First-principles data

Compound	Symmetry	System	Functional	Result	observed
rubidium lithium indium iodide (Rb2LiInI6)	R-3, rhombohedral	-	r²SCAN+rVV10	mass density 4.47 g cm⁻³; decomposition energy ΔEd (compound minus competing phases) 37 meV/atom; crystal binding energy relative to isolated atoms 2.64 eV atom⁻¹	-
Cs10Cu2Te2Se5	P-3m1, trigonal	-	GGA-PBE	mass density 3.50 g cm⁻³; decomposition energy ΔEd (compound minus competing phases) 34 meV/atom; crystal binding energy relative to isolated atoms 2.60 eV atom⁻¹	-
Sc2OTe2	I4/mmm, tetragonal	-	r²SCAN+rVV10	mass density 4.74 g cm⁻³; decomposition energy ΔEd (compound minus competing phases) 200 meV/atom; crystal binding energy relative to isolated atoms 5.32 eV atom⁻¹; density of states at the Fermi level 0.06 per eV per atom	-
LiErRh2 intermetallic	Fm-3m, cubic	-	r²SCAN	mass density 9.98 g cm⁻³; decomposition energy ΔEd (compound minus competing phases) 51 meV/atom; density of states at the Fermi level 0.35 per eV per atom	-
cobalt iron fluoride (Co3Fe2F15)	P-1, triclinic	-	r²SCAN+U	mass density 3.31 g cm⁻³; decomposition energy ΔEd (compound minus competing phases) 22 meV/atom	-
rubidium thallium aluminum hydride (Rb2TlAlH6)	Fm-3m, cubic	-	r²SCAN	mass density 4.27 g cm⁻³; decomposition energy ΔEd (compound minus competing phases) 69 meV/atom; crystal binding energy relative to isolated atoms 2.30 eV atom⁻¹	-
calcium manganese technetium oxide (CaMnTc2O6)	Pc, monoclinic	-	r²SCAN+U	mass density 5.65 g cm⁻³; decomposition energy ΔEd (compound minus competing phases) 32 meV/atom	-
yttrium bismuth selenide (YBiSe3)	Pnma, orthorhombic	-	r²SCAN+rVV10	mass density 6.76 g cm⁻³; decomposition energy ΔEd (compound minus competing phases) 16 meV/atom; crystal binding energy relative to isolated atoms 4.30 eV atom⁻¹	-
sodium manganese iron antimonide (Na5Mn4Fe2Sb6)	P1, triclinic	-	r²SCAN	mass density 4.55 g cm⁻³; decomposition energy ΔEd (compound minus competing phases) 79 meV/atom; crystal binding energy relative to isolated atoms 2.86 eV atom⁻¹	-
niobium oxide (Nb2O3)	C2/c, monoclinic	-	r²SCAN+D4	mass density 6.74 g cm⁻³; decomposition energy ΔEd (compound minus competing phases) 158 meV/atom; density of states at the Fermi level 0.36 per eV per atom	-
rhenium aluminum silicide (ReAlSi)	I4mm, tetragonal	-	r²SCAN	mass density 9.92 g cm⁻³; crystal binding energy relative to isolated atoms 5.78 eV atom⁻¹	-
lithium lanthanum oxide (LiLa3O)	Pm-3m, cubic	-	r²SCAN	mass density 5.48 g cm⁻³; decomposition energy ΔEd (compound minus competing phases) 74 meV/atom; crystal binding energy relative to isolated atoms 4.40 eV atom⁻¹; density of states at the Fermi level 0.97 per eV per atom	-
ErNiSn intermetallic	P-62m, hexagonal	-	GGA-PBE	mass density 9.66 g cm⁻³; density of states at the Fermi level 0.40 per eV per atom	-
Na7Fe2O6	P21/m	-	r²SCAN	mass density 3.08 g cm⁻³; decomposition energy ΔEd (compound minus competing phases) 41 meV/atom; crystal binding energy relative to isolated atoms 3.80 eV atom⁻¹	-
Co2IrPd2 intermetallic	I4/mmm, tetragonal	-	r²SCAN	mass density 12.90 g cm⁻³; decomposition energy ΔEd (compound minus competing phases) 36 meV/atom; crystal binding energy relative to isolated atoms 4.93 eV atom⁻¹; density of states at the Fermi level 0.79 per eV per atom	-
barium chromium oxide (BaCrO3)	P4/mbm, tetragonal	-	r²SCAN+U	mass density 6.51 g cm⁻³	-
TlAl2AsO6	P-3, trigonal	-	r²SCAN+rVV10	mass density 5.89 g cm⁻³; crystal binding energy relative to isolated atoms 5.22 eV atom⁻¹	-
sodium molybdenum chloride (Na3Mo2Cl9)	R32, rhombohedral	-	GGA-PBE	mass density 2.58 g cm⁻³; decomposition energy ΔEd (compound minus competing phases) 24 meV/atom; crystal binding energy relative to isolated atoms 3.36 eV atom⁻¹	-
K2Ga3	I4/mmm	-	GGA-PBE	mass density 3.32 g cm⁻³; decomposition energy ΔEd (compound minus competing phases) 4 meV/atom; crystal binding energy relative to isolated atoms 2.08 eV atom⁻¹	-
TiCrAl intermetallic	Imma, orthorhombic	-	GGA-PBE	mass density 4.77 g cm⁻³; decomposition energy ΔEd (compound minus competing phases) 114 meV/atom; crystal binding energy relative to isolated atoms 4.43 eV atom⁻¹; density of states at the Fermi level 1.15 per eV per atom	-
rubidium lanthanum magnesium arsenide (RbLaMg4As4)	C2/c, monoclinic	-	r²SCAN	mass density 4.02 g cm⁻³; decomposition energy ΔEd (compound minus competing phases) 15 meV/atom; crystal binding energy relative to isolated atoms 3.31 eV atom⁻¹	-
Ta	Pm-3n	-	r²SCAN	mass density 16.24 g cm⁻³; crystal binding energy relative to isolated atoms 7.94 eV atom⁻¹; density of states at the Fermi level 0.48 per eV per atom	Ta (Im-3m): density 16.6 g/cm³ (bulk); Ta (bcc, Im-3m): cohesive energy 8.1 eV per atom
MnSiO4	Cmmm	-	r²SCAN+U	mass density 4.78 g cm⁻³; decomposition energy ΔEd (compound minus competing phases) 91 meV/atom	-
Li2PtAs	F-43m	-	r²SCAN	mass density 8.62 g cm⁻³; crystal binding energy relative to isolated atoms 3.63 eV atom⁻¹; density of states at the Fermi level 0.328 per eV per atom	-
sodium magnesium manganese chloride (Na2MgMn4Cl13)	C2/m, monoclinic	-	r²SCAN+U	mass density 2.62 g cm⁻³; decomposition energy ΔEd (compound minus competing phases) 27 meV/atom	-
strontium vanadium oxide (SrV2O6)	Cc, monoclinic	-	r²SCAN	mass density 3.99 g cm⁻³; decomposition energy ΔEd (compound minus competing phases) 47 meV/atom; crystal binding energy relative to isolated atoms 5.90 eV atom⁻¹	-
europium gold antimonide (EuAuSb)	P63/mmc, hexagonal	-	r²SCAN	mass density 9.67 g cm⁻³; decomposition energy ΔEd (compound minus competing phases) -76 meV/atom; crystal binding energy relative to isolated atoms 3.71 eV atom⁻¹; density of states at the Fermi level 0.13 per eV per atom	-
calcium gold antimonide (Ca3Au3Sb4)	I-43d, cubic	-	GGA-PBE	mass density 7.59 g cm⁻³; decomposition energy ΔEd (compound minus competing phases) 64 meV/atom; crystal binding energy relative to isolated atoms 3.23 eV atom⁻¹; density of states at the Fermi level 0.70 per eV per atom	-
rock-salt LaAs	-	-	GGA-PBE	mass density 5.98 g cm⁻³; decomposition energy ΔEd (compound minus competing phases) -318 meV/atom; crystal binding energy relative to isolated atoms 5.17 eV atom⁻¹; density of states at the Fermi level 0.06 per eV per atom	cohesive energy 1039 kJ/mol (heats of formation)
Sr49Zn26 intermetallic	P2/m, monoclinic	NSP calculation	r²SCAN	mass density 3.25 g cm⁻³; crystal binding energy relative to isolated atoms 1.81 eV atom⁻¹; density of states at the Fermi level 1.11 per eV per atom	-
α-Sn2P2O7	-	-	r²SCAN	mass density 4.02 g cm⁻³; decomposition energy ΔEd (compound minus competing phases) 16 meV/atom; crystal binding energy relative to isolated atoms 5.06 eV atom⁻¹	Sn2P2O7 (amorphous): density 4.009 g/cm³ (289.6 K, amorphous powder)
cobalt niobium selenide (CoNbSe2)	P21/c, monoclinic	-	r²SCAN+rVV10	mass density 6.58 g cm⁻³; decomposition energy ΔEd (compound minus competing phases) 162 meV/atom; crystal binding energy relative to isolated atoms 4.92 eV atom⁻¹; density of states at the Fermi level 0.16 per eV per atom	-